Within r2SCAN on PBEsol geometries, randomly distributed substitutional Mo on Ru sites in Ru [P63/mmc, no. 194] (N_defects/N_sites = 3.1/100) is found to have a rough share of the projected density of states at the Fermi level (on Ru) of 97 % and a rough share of the projected density of states at the Fermi level (on Mo) of 3 %.

Within LAK on r2SCAN geometries, an O atom (bonded to 3 In and 1 Zn; 3.45 Å from the defect) at an O vacancy (charge +2; the missing O was bonded to 2 In and 1 Zn; nearest metals Zn at 1.7 Å, In at 2.5 Å, In at 2.6 Å, In at 3.4 Å and In at 3.5 Å) in amorphous mixed oxide of indium, gallium and zinc in the atomic proportions 10:1:1 (remark: such values missed their lab check; a learned potential made the glass) is found to have a quadrupole coupling C_Q of ¹⁷O of 1.67 MHz.

W diffusion by exchange with a vacancy in Al1 Ir1 [Pm-3m, no. 221] (substituting for Ir, as a complex with a vacant Ir site) was studied in RPBE on r2SCAN geometries (remark: not checked against measurements; a structure wasn't relaxed in its final electronic state; an upper bound; activation energies built on it missed their lab check), where its migration barrier (in all three dimensions) equals 4.41 eV and its top of the highest hop in which the guest moves (above the lowest guest-vacancy pair) equals 3.99 eV.

Within harmonic transition-state theory on rev-vdW-DF2, the reaction SiH2Cl2* → SiH2Cl* + Cl* on Si-terminated NiSi2(111) precovered with 1.7 PF3 per nm² (1.15 nm² cell) (remark: this method missed its lab check on clean surfaces' barriers; an adsorbed state may be short-lived; only an estimate, as no saddle converged) is found to have a log10 of the forward rate constant in s⁻¹ (200 °C) of 7.1, a log10 of the forward rate constant in s⁻¹ (300 °C) of 8.0, a log10 of the forward rate constant in s⁻¹ (400 °C) of 8.6 and a log10 of the backward rate constant in s⁻¹ (300 °C, per site at unit coverages) of -0.9.

Zr substituting for Cu at the coincidence interface of Al-terminated θ-CuAl2(001) with two sheets of graphene (one solute atom per 1.08 nm², matched at 3:20 surface cells, rotated by 15°, graphene strained by 3.5% and -0.4%) was studied in RPBE+D4 (remark: the same calculation in r2SCAN missed its lab check; an idealized interface, with no sites tried inside the graphene; a lower, rearranged form isn't counted; its dispersion energy is unsure; its electronic state is unsure), where its Rice-Wang change in the work of separation per solute atom (negative if embrittling) (solute on the CuAl2 fracture surface) equals 0.00 eV.

an O vacancy near the interface of amorphous Y2O3 on amorphous SiO2 (1.3 Å into the amorphous SiO2 from interface 1, at a site bonded to 2 Si + 1 Y, Fermi level at the VBM of amorphous Y2O3, against O2 molecules) was studied in HISS (remark: one site in one model; not checked against measurements), where its formation energy (charge 0) equals 6.06 eV.

Within DD-PBE0 on HSE06 geometries, substitutional Li on the Ga site adjacent to substitutional Mn on the Ga site (LiGa–MnGa) in Ga1 N1 (charge +1, spin 1/2, about Cs symmetry, nucleus: Ga with 4 N at 1.92 to 1.96 Å, 6.12 Å from the atom with the most spin, mean of 2 alike) (remark: the ground state is unsure; may not be the lowest state of this charge; may be spin-contaminated; the isotropic part lacks core polarization) is found to have an isotropic ⁶⁹Ga hyperfine coupling a of 89.6 MHz and an axial ⁶⁹Ga hyperfine coupling b (A∥ = a + 2b) of 0.51 MHz.

Within PBE0-D4//rev-vdW-DF2, solid Ru(hfac)3 (molecular solid, P21/c, 4 f.u. per primitive cell, assumed isostructural with the chromium analogue) (remark: the same calculation in rev-vdW-DF2 missed its lab check on differences between like compounds) is found to have a static sublimation energy (no vibrations) of 108.7 kJ/mol, a sublimation enthalpy at 298 K (estimated as the static energy minus 2RT) of 103.8 kJ/mol and a D4 dispersion part of the static sublimation energy of 128.9 kJ/mol.

Within ωB97M-V//r2SCAN+rVV10, the reaction H2O(g) → OH* + H* (dissociative adsorption; OH goes to the Ga atom and H to the As atom) at two bonded surface atoms (bare Ga and bare As) on clean GaAs(111)A-2×2 (1.66 nm² cell) (remark: not checked against measurements) is found to have an adsorption energy before reaction (negative if bound) of -0.51 eV and a reaction energy (from the separated reactants to the product) of -0.19 eV.

The reaction Si-H* + AlMe3 → Si-Me* + AlHMe2 (ligand's swap with surface hydrogen) on Si(100)-(2×1), with one H on each dimer atom (1.18 nm² cell) was studied in transition-state theory on HSE06-D3(BJ)//r2SCAN+rVV10 with a ωB97M-V cluster correction (remark: not checked against measurements), where its log10 of the rate of crossing the barrier in s⁻¹ (from the gas at 1 Torr, per free site, 100 °C) equals -8.2, its log10 of the rate of crossing the barrier in s⁻¹ (from the gas at 1 Torr, per free site, 200 °C) equals -6.6, its log10 of the rate of crossing the barrier in s⁻¹ (from the gas at 1 Torr, per free site, 300 °C) equals -5.5, its log10 of the rate of crossing the barrier in s⁻¹ (from the gas at 1 Torr, per free site, 400 °C) equals -4.7, its log10 of the rate constant of crossing the barrier in s⁻¹ (from the adsorbed state, 100 °C) equals -2.6 and its log10 of the rate constant of crossing the barrier in s⁻¹ (from the adsorbed state, 200 °C) equals 0.4.

a zero-bias junction of FE Hf0.5Zr0.5O2(001) (Pca2_1) with C-terminated TaC(111) on both sides (8 cation planes thick, ordered alloy, rock-salt TaC strained to fit the film, single domain, polarization counted from cubic fluorite) was studied in PBEsol with a finer k-mesh on r2SCAN+rVV10 geometries (remark: the same calculation in r2SCAN+rVV10 missed its lab check; an electrode reconstructed; an interface reacted; includes any change in the interface's bonding), where its change in the electron barrier on polarization switching (pointing away from the electrode minus toward it) equals -0.55 eV.

Substitutional Mg on the Hf site adjacent to substitutional Ta on the Hf site (MgHf–TaHf) in o-HfO2 [Pca21, no. 29] (charge -2, spin 1/2, about C1 symmetry, nucleus: Hf with 7 O at 2.04 to 2.23 Å, 3.45 Å from the atom with the most spin) was studied in r2SCAN on HSE06 geometries (remark: the electron may be partly the host's own), where its net spin on the atom (in its Voronoi cell) equals 0.009 electrons.

Within PBEsol on HSE06 geometries, Be on C's site in 4H-SiC [P63mc] (4H polytype, charge +3, spin 1/2, on the quasi-cubic site of C, about C1 symmetry, nucleus: Si with 3 C at 1.84 to 1.93 Å and 1 Be at 2.37 Å, 3.15 Å from the atom with the most spin) (remark: the isotropic part lacks core polarization) is found to have an isotropic ²⁹Si hyperfine coupling a of -56.7 MHz and an axial ²⁹Si hyperfine coupling b (A∥ = a + 2b) of -7.67 MHz.

Within transition-state theory on RPBE with r2SCAN+rVV10's prefactor, a lone Zn adatom at a square-microfaceted A step on Au(111) (remark: the same calculation in r2SCAN+rVV10 missed its lab check on barriers) is found to have a rate per path of hopping along the step's foot (25 °C) of 89000 s⁻¹, a rate per path of hopping along the step's foot (100 °C) of 3.2e+06 s⁻¹, a rate per path of hopping along the step's foot (250 °C) of 1.9e+08 s⁻¹ and a rate per path of hopping along the step's foot (400 °C) of 1.8e+09 s⁻¹.

Within PBEsol ΔSCF on r2SCAN+rVV10 geometries, an N atom (in C4H13N2O3Si; bonded to 2 C and Si) of the adsorbed product of the step O-SiH(NMe2)2* + O3 → O-Si(NMe2)2(OOOH)* (earlier: SiH(NMe2)3 binds at O-H and loses NMe2 as HNMe2) on SiO2(101) (α-cristobalite, single SiOH: 4.9 nm⁻²) (at a coverage of 0.61/nm²) (remark: not checked against measurements; the product may have lower forms) is found to have a core-level N 1s binding-energy shift (relative to N bonded to 2 C and Si in gaseous SiH(NMe2)3) of 0.51 eV.

Within binary-encounter-Bethe (BEB) theory on G0W0 levels//ωB97X-D3(BJ), gaseous AlH2(OiPr) (name: dihydrido(isopropoxo)aluminium) (remark: not checked against measurements) is found to have an electron-impact ionization rate coefficient (Maxwellian electrons, kT = 2 eV) of 2.4e-16 m³/s, an electron-impact ionization rate coefficient (Maxwellian electrons, kT = 3 eV) of 2.3e-15 m³/s, an electron-impact ionization rate coefficient (Maxwellian electrons, kT = 5 eV) of 1.7e-14 m³/s and an electron-impact ionization rate coefficient (Maxwellian electrons, kT = 10 eV) of 9.5e-14 m³/s.

An O atom (bonded to 1 Ga and 2 Zn; 2.97 Å from the defect) at an O vacancy holding one H (charge -1; as H on metal; the missing O was bonded to 2 In and 2 Zn; nearest metals Zn at 1.8 Å, Zn at 1.9 Å, In at 2.4 Å, In at 3.1 Å and Zn at 3.5 Å) in amorphous In-Ga-Zn oxide (In:Ga:Zn = 2:1:3) was studied in LAK on r2SCAN geometries (remark: such values missed their lab check; a learned potential made the glass; the structure isn't a minimum in HSE06; it may ionize in a larger cell; metals trap two of the electrons, and in HSE06 such forms are almost never as stable as charge +1), where its quadrupole coupling C_Q of ¹⁷O equals 4.59 MHz.

Within LC-ωPBE-D3(BJ)/SMD//B3LYP-D4, HF attack on a Zr(OH)3-OZr(OH)3 cluster representing ZrO2 with Zr–O bond rupture in aqueous medium (2 additional explicit H₂O, etchant at 1 mol L⁻¹, path starting with binding of the new group at the metal center) (remark: this method missed its lab check; includes the metal's uptake of water; the metal may hold too few waters; forms with a further bridge, which can be much lower, were left out) is found to have a Gibbs energy of the reactant complex relative to the separated reactants (25 °C) of -44.0 kJ/mol, a Gibbs energy of the first transition state relative to the separated reactants (Zr-F forms, 25 °C) of -25.5 kJ/mol, a Gibbs energy of the first intermediate relative to the separated reactants (with the bond whole and a new group other than water on the metal, 25 °C) of -94.1 kJ/mol, a Gibbs energy of the second transition state relative to the separated reactants (H transfer, 25 °C) of -44.1 kJ/mol, a Gibbs energy of the second intermediate relative to the separated reactants (with the bond whole and a new group other than water on the metal, 25 °C) of -101.8 kJ/mol and a Gibbs energy of the third transition state relative to the separated reactants (Zr-O breaks, 25 °C) of -52.1 kJ/mol.

a slab model of the tetragonal Hf0.5Zr0.5O2 (101) surface (P42/nmc, free-standing, 6 cation layers) (indexed on a 3.6 × 3.6 × 5.2 Å cell, Hf and Zr in alternate planes, with 2 H2O taken up on each face, doped with 1 Sr for Hf and 1 O vacancy per 45 Å² cell, dopants in the outermost cation layer at the face with the higher vacuum level before doping) was studied in r2SCAN+rVV10 (remark: not checked against measurements; sensitive to the arrangement of H), where its change on doping in the vacuum-level step (face with the higher vacuum level before doping minus face with the lower vacuum level before doping) equals -1.69 eV.

Within ωB97M-V/SMD//B3LYP-D4, the third transition state in the aqueous cleavage of the Si-Ge bond of Si(GeH3)2(OH)-GeH3 (a cluster model of SiGe) by F⁻ with NH4⁺ (3 further explicit waters, etchant at 1 mol/L, its parts already together, associative path; at this point: H transfer) is found to have an intrinsic atomic orbital charge on the central Si of 1.17 e and an intrinsic atomic orbital charge on the leaving Ge of -0.14 e.

Within PBEsol on HSE06 geometries, substitutional Ti on the Al site adjacent to substitutional Zr on the Al site (TiAl–ZrAl) in Al1 N1 (charge +1, spin 1/2, about Cs symmetry, nucleus: Zr with 5 N at 2.03 to 2.87 Å, part of the defect, 3.12 Å from the atom with the most spin) (remark: not checked against measurements) is found to have a quadrupole coupling eQVzz/h of ⁹¹Zr of -19.9 MHz.

Within r²SCAN, Zn2SnO4 (P4122) doped to 3.1×10²¹ cm⁻³ with Sb on the Sn sublattice (25% of sites) (periodic charge-neutral doping, pristine r2SCAN lattice constants, SOC not included) (remark: not checked against measurements) is found to have a band velocity relative to the undoped band's (corrected for the array's band folding, at the Fermi surface) of 0.93, a spectral weight kept by the unfolded band (at the Fermi surface) of 81 %, a share of the band on Sb (at the Fermi surface) of 21 % and a share of the band on the replaced atom before doping (at the Fermi surface) of 5.5 %.

the gas-phase dissociative ionization e⁻ + NiCl2(NHMe2) → NiCl2 + HNMe2⁺ + 2 e⁻ was studied in CCSD(T)//ωB97X-D3(BJ) (remark: not checked against measurements), where its thermochemical threshold energy at 0 K equals 9.86 eV.

Within PBE0-D3(BJ)/SMD//B3LYP-D4, the aqueous cleavage of the Ge-F bond of Ge(OH)3-F by HF2⁻ (3 further explicit waters, etchant at 1 mol/L, associative path) (remark: this method missed its lab check) is found to have a Gibbs energy of the reactant complex relative to the separated reactants (25 °C) of 1.9 kJ/mol, a Gibbs energy of the first transition state relative to the separated reactants (Ge-F forms and H transfer, 25 °C) of 18.0 kJ/mol, a Gibbs energy of the intermediate relative to the separated reactants (adduct, 25 °C) of -10.0 kJ/mol, a Gibbs energy of the second transition state relative to the separated reactants (Ge-F breaks and H transfer, 25 °C) of 14.1 kJ/mol and a Gibbs energy of the product complex relative to the separated reactants (25 °C) of -10.3 kJ/mol.

Cr-doped Σ11 (113)[1-10] symmetric tilt grain boundary in fcc Cu (ground-state solute position, one solute per 0.85 nm² of boundary) was studied in r²SCAN, where its shortest Cr-Cu distance from the solute equals 2.57 Å, its Bader charge of the Cr solute equals 0.75 e, its Hirshfeld magnetic moment of the Cr solute equals 3.52 μB and its Voronoi volume of the Cr solute equals 12.7 Å³.

C on O's site next to Ti on Zr's site in monoclinic ZrO2 [P21/c] (charge +1, spin 1/2, on the O site with 3 Zr at a mean 2.09 Å, about C1 symmetry, nucleus: Ti with 1 C at 1.97 Å and 6 O at 1.98 to 2.28 Å, part of the defect, 1.97 Å from the atom with the most spin) was studied in r2SCAN on HSE06 geometries (remark: this charge is never the stable one), where its net spin on the atom (in its Voronoi cell) equals 0.100 electrons.

Within r2SCAN+rVV10, a wurtzite-phase GaN(0001) capacitor with SrO-terminated SrVO3(001) top and bottom electrodes shorted together (8 cation planes thick, cubic perovskite SrVO3 strained to fit the film, abrupt single-domain model, at the interface that the polarization points toward) (remark: not checked against measurements; an electrode reconstructed) is found to have an areal density of contacts from the film's N to the electrode's Sr of 2.3 per nm², a shortest length of contacts from the film's N to the electrode's Sr of 3.12 Å and a mean length of contacts from the film's N to the electrode's Sr of 3.12 Å.

Within r²SCAN, Zn2SnO4 (P4122) with Ta on 25% of the Sn sites (3.1×10²¹ cm⁻³) (periodic array of neutral dopants, at the undoped r2SCAN lattice, no spin-orbit coupling) (remark: not checked against measurements) is found to have a Fermi level above the conduction band edge (undoped host with as many electrons in jellium) of 1.935 eV.

Within ωB97M-V without VV10//ωB97X-D3(BJ), gaseous Pt(OH)(Me-amd) (name: (N,N'-dimethylacetamidinato)(hydroxo)platinum) is found to have a dipole moment of 5.23 D.

Within HSE, Pd at an interstitial site (Pd_i) in cubic BAs (at the lowest point of the migration energy curve) (remark: not checked against measurements) is found to have a lowest principal value of the elastic dipole (positive if it expands the crystal) (charge 0) of 13.7 eV, a middle principal value of the elastic dipole (positive if it expands the crystal) (charge 0) of 18.5 eV and a highest principal value of the elastic dipole (positive if it expands the crystal) (charge 0) of 18.5 eV.

A Ga atom (neighbours O at 1.91, 1.94, 2.01 and 2.08 Å; H at 1.55 Å; nearest metal In at 3.04 Å; 1.55 Å from the defect) at interstitial H (charge -1; as H on metal; nearest metals Ga at 1.6 Å, In at 2.8 Å, In at 3.1 Å, In at 3.3 Å and Ga at 3.3 Å) in amorphous mixed oxide of indium, gallium and zinc in the atomic proportions 4:1:1 was studied in r2SCAN ΔSCF (remark: not checked against measurements; a learned potential made the glass; usually not the lowest form at this charge; without the cell's charged background, about 0.2 eV higher per unit of positive charge), where its core-level Ga 2p binding-energy shift (relative to its element's mean in the defect-free film) equals -0.70 eV.

the reactant complex of the gas-phase protolysis RhCl(PF3)2 + HN(CH3)2 → Rh(N(CH3)2)(PF3)2 + HCl (singlet) was studied in PBE0-D3(BJ)//ωB97X-D3(BJ) (remark: not checked against measurements), where its enthalpy at 298 K relative to the separated reactants equals -165.1 kJ/mol.